Simulation summary

Q: What does r2SCAN ΔSCF on r2SCAN+rVV10 geometries give for an F atom (in ClF; bonded to Cl) of reacted ClF3 (split into ClFO (with O from the slab, with no bond to the surface) and 2 × F (on Si)) on dried a-SiO2 with strained, exposed Si atoms and 1.4 free OH groups per nm² (coverage 0.69 per nm²) (remark: not checked against measurements; one small patch, and a learned potential made the glass; the surface is metastable, as it has a lower form; other products may be lower; less sure, as electrons probably drifted into a level that the hole pulls down)?
A: The core-level F 1s binding-energy shift (relative to F bonded to Cl in gaseous ClF3, a mean over 3 such atoms) is -0.54 eV and the final-state (screening) part of the F 1s shift (relative to F bonded to Cl in gaseous ClF3, a mean over 3 such atoms) is -1.07 eV.

Q: What does r2SCAN ΔSCF on r2SCAN+rVV10 geometries give for a surface Hf atom (bonded to 5 O and N, and to O of the adsorbate; 1.1 Å below the adsorbate-free surface's top heavy atom) beside intact adsorbed O3 on aminated m-HfO2(001) with 3.8 bridging NH2/nm² and 3.8 bridging OH/nm² (coverage 0.95 per nm²) (remark: its lab check passed, but had no case like this; the surface is metastable, as it has a lower form; at best metastable, as a reacted form is lower; a bond of the surface opens; less sure for a transition metal in a compound)?
A: The core-level Hf 4f7/2 binding-energy shift (relative to the substrate's own line) is -0.24 eV, the initial-state part of the Hf 4f7/2 shift (relative to the substrate's own line) is -0.39 eV and the final-state (screening) part of the Hf 4f7/2 shift (relative to the substrate's own line) is 0.15 eV.